Simulation summary

Calculations on tetragonal ordered Ba0.8Sr0.2O (#87) with DFT-PBEsol (remark: doubtful: two programs disagree under PBEsol) yield a static dielectric constant of 89.6.
Calculations on Cd2Hg2ZnS5 (R3m) with r²SCAN+D4 yield a lowest optical phonon at the zone centre (negative if imaginary) of 17.69 cm⁻¹.
Calculations on Mg2SiGeO6 (C2/m) with hybrid DFT (HSE06) yield a formation energy of -2.36 eV per atom.
Calculations on tetragonal Zn2SnGeN4 (#82) with DFT-PBEsol yield a bulk modulus of 163 GPa.
Calculations on tetragonal TiMoN (#129) with hybrid DFT (HSE06) yield an elastic constant C33 of 517.3 GPa, an elastic constant C44 of 125.0 GPa, a Poisson's ratio (Hill average) of 0.269, a longitudinal speed of sound in a polycrystal of 7.957 km/s, a transverse speed of sound in a polycrystal of 4.476 km/s and an elastic Debye temperature of 655.4 K.
With DFT-PBEsol, we obtain for cubic Y6InBiCO (#216) a bulk modulus of 85 GPa.
Calculations on cubic Ca4H7F (#215) with MS2 yield a formation energy of -1.06 eV per atom.
With hybrid DFT (HSE06), we obtain for double perovskite NaLa2TaO6 a volume of 13.9 Å³ per atom.
With DFT (r2SCAN), we obtain for rhombohedral Zn3HgS2Se2 (#160) a lowest optical phonon at the zone centre (negative if imaginary) of 27.44 cm⁻¹.
Calculations on monoclinic BaMgPdCd (#8) with AM05 yield a density of states within about 0.4 eV of the Fermi level of 0.566 states/eV per atom.
With SG4, we obtain for LaTaN2O (Ima2) a volume of 13.0 Å³ per atom.
Calculations on trigonal InSnSb (#156) (uniaxially strained by +1.5% along [0001]) with DFT-PBEsol (remark: without LO-TO splitting) yield a highest zone-center phonon of 123 cm⁻¹.
Calculations on monoclinic CoBr3 (#12) with r²SCAN+rVV10 yield a volume of 24.1 Å³ per atom.
With PET-OMAD-S (machine-learned potential), we obtain for cubic WSTe (#216) a lowest optical phonon at the zone centre (negative if imaginary) of 75.24 cm⁻¹.
With PET-MAD-S 1.6 (machine-learned potential), we obtain for monoclinic Ga2Al3BN2As4 (#8) a bulk modulus of 87 GPa.
With DFT (r2SCAN), we obtain for Ta5Ru (C2/m) (+3% uniaxial strain along [010]) a longest distance from Ta to its first shell of neighbours of 3.341 Å and a mean transverse strain of -0.976 %.
Calculations on CuGeF6 (P-1) (-1.5% biaxial strain in the (001) plane, other dimensions held) with WC (remark: doubtful: the gap is so narrow that the bands may be crossed or inverted) yield a computed band gap of 0.14 eV.
Calculations on rhombohedral CaReF6 (#148) ((11-20)-plane biaxial strain: -1%) with HSEsol yield a largest spin moment on one atom of 1.777 μB.
With DFT (r2SCAN), we obtain for triclinic Ag4Ta2AsPO12 (#1) a density of 6.459 g/cm³, a mean distance to the nearest neighbour of 1.806 Å, a lattice constant a of 6.448 Å, a lattice constant b of 6.580 Å, a lattice constant c of 7.313 Å and a mean distance from P to its 4 nearest neighbours of 1.542 Å.
With rev-vdW-DF2, we obtain for monoclinic Au2HgSnS3Te (#8) a density of states within about 0.2 eV of the Fermi level of 0.212 states/eV per atom.
With DFT-PBEsol, we obtain for rhombohedral CuAl4 (#166) a bulk modulus of 95 GPa.
With PBEsol+DMFT, we obtain for tetragonal ScIrCoAl (#119) a largest lasting moment of a d shell in the paramagnet of 0.113 μB, a largest instantaneous moment of a d shell of 1.413 μB and a mass enhancement of the quasiparticles of 1.292.
Calculations on tetragonal NaAg4Br5 (#139) ((001)-plane biaxial strain: +1.6%) with DFT-PBEsol yield a volume of 23.7 Å³ per atom.
Calculations on monoclinic Ta4Pt (#12) with PET-OMat-S (machine-learned potential) yield a shear modulus (Hill average) of 64.24 GPa, a Young's modulus (Hill average) of 174.4 GPa, a highest zone-centre vibration of the computed cell of 179.6 cm⁻¹, a Poisson's ratio (Hill average) of 0.357, a longitudinal speed of sound in a polycrystal of 4.081 km/s and a transverse speed of sound in a polycrystal of 1.923 km/s.